First-principles data

r2SCAN+rVV10 gives trigonal BaCa2S3 (barium calcium sulfide) in P-3m1, trigonal a distance to the next valence band of 0.03 eV.
r2SCAN+rVV10 gives triclinic C12H18CdN10O10P2 in P-1, triclinic a distance to the next valence band of 0.09 eV.
r2SCAN gives monoclinic LiPr2C2N4F3 in C2/c, monoclinic a distance to the next valence band of 0.00 eV.
r2SCAN+rVV10 gives rhombohedral NaScTe2 (sodium scandium telluride) in R-3m, rhombohedral a distance to the next valence band of 0.00 eV.
r2SCAN gives tetragonal Ra3Ti2O7 (radium titanium oxide) in I4/mmm, tetragonal a distance to the next valence band of 0.00 eV.
r2SCAN+rVV10 gives rhombohedral ordered Sn0.2Ge0.8Te0.8Se0.2 in R3m, rhombohedral a distance to the next valence band of 0.28 eV.
r2SCAN gives orthorhombic Sc2OSe2 in Ibam, orthorhombic a distance to the next valence band of 0.61 eV.
r2SCAN+rVV10 gives Ca5Sb3F in I4/mcm a distance to the next valence band of 0.00 eV.
r2SCAN+rVV10 predicts that triclinic C8H7N3O3S in P-1, triclinic has a distance to the next valence band of 0.00 eV.
r2SCAN+rVV10 predicts that orthorhombic BaCu2SnSe4 (barium copper tin selenide) in I222, orthorhombic has a distance to the next valence band of 1.21 eV.
r2SCAN+rVV10 predicts that monoclinic C7H8ClN3O4 in Cc, monoclinic has a distance to the next valence band of 0.00 eV.
r2SCAN+rVV10 gives monoclinic C10H24Br2GeP2 in C2/c, monoclinic a distance to the next valence band of 0.00 eV.
r2SCAN+rVV10 predicts that WMo2S6 in P-6m2 has a distance to the next valence band of 0.25 eV.
r2SCAN+rVV10 gives triclinic C14H9CuN6S in P-1, triclinic a distance to the next valence band of 0.30 eV.
r2SCAN+rVV10 gives letovicite (N3H13S2O8) a distance to the next valence band of 0.00 eV.
r2SCAN predicts that monoclinic Sr3N2 (strontium nitride) in C2/m, monoclinic has a distance to the next valence band of 0.05 eV.